DFT results

Ti2Ru3Al [P4/mmm]; r²SCAN; C_abs/V of a small sphere in water (400–700 nm): 6.6 μm²/μm³; C_abs/V of a small sphere in water (700–1350 nm): 4.6 μm²/μm³
CuAgZn2 [P4/mmm]; r²SCAN; distance between the nearest copper and zinc atoms: 2.52 Å; distance between the nearest silver and zinc atoms: 2.75 Å
PaBa₂Tl₃S₆ [C2/m, no. 12]; r2SCAN+rVV10; heat of formation: -1.56 eV atom⁻¹
AcFeTh2N5 [I4/mcm]; r²SCAN; distance between the nearest iron and nitrogen atoms: 1.86 Å; distance between the nearest thorium and nitrogen atoms: 2.38 Å; distance between the nearest actinium and nitrogen atoms: 2.85 Å
MnSnGeCl6 [P-31c]; r2SCAN+U+rVV10; hull distance: 52 meV/atom; calculated density: 3.28 g/cc; heat of formation with spin-orbit effects included: -1.166 eV atom⁻¹
CrCu₁₃Si₃S₁₆ [P-43n, no. 218]; r²SCAN; volume: 17.1 Å^3/atom
SnHgK₂S₄ [C2, no. 5]; HSE06; calculated minimum direct band gap: 3.05 eV; calculated SOC-corrected band gap: 2.74 eV; calculated minimum vertical band gap in the presence of SOC: 3.05 eV
Zr2FeCo3 [P63/mmc]; r²SCAN; 4d orbital population per Zr atom (occupied states): 3.2; zirconium 4d band centre (filled states only, Fermi level at zero): -2.42 eV; 3d orbital population per Fe atom (occupied states): 6.7; iron 3d band centre (filled states only, Fermi level at zero): -3.03 eV; 3d orbital population per Co atom (occupied states): 7.8; cobalt 3d band centre (filled states only, Fermi level at zero): -2.39 eV
ZnMnMg₁₄ [P-6m2, no. 187]; r²SCAN; plasma frequency: 5.10 eV; square root of the mean-square Fermi velocity: 7.22 ×10⁵ m/s; product of resistivity and mean free path: 14.9 ×10⁻¹⁶ Ω m²; minimum plasma energy ħω_p: 4.84 eV; ħω_p (max): 5.22 eV; best-axis ρλ: 14.2 ×10⁻¹⁶ Ω m²
SrAu2Si [Cmcm]; r²SCAN; elastic constant C11: 109 GPa; elastic constant C12: 64.2 GPa; elastic constant C13: 56.6 GPa; elastic constant C22: 81.9 GPa; elastic constant C23: 25.6 GPa; elastic constant C33: 177 GPa
chromium sulfide chloride [Pmmn, no. 59]; r2SCAN+rVV10; effective electron mass in the b direction: 0.19 m_0; electron effective mass along a: 9.3 m_0; electron mass parallel to the c-axis: 39 m_0
MnPd8Bi2 [Immm]; r²SCAN; volume: 17.3 Å^3/atom